Computed values

At the r2SCAN+U level, Fe7Ti5O18 in P1 shows a theoretical energy band gap of 0.92 eV. At the r²SCAN level, Sc12MgNi6 in Im-3 shows an average interband ε2 from 800 to 2500 nm of 43.3, a mean absorption cross section per unit volume of a small sphere in water at wavelengths from 700 to 1350 nm of 5.3 μm² per μm³ and a mean absorption cross section per unit volume of a small sphere in water at wavelengths from 400 to 700 nm of 19.3 μm² per μm³.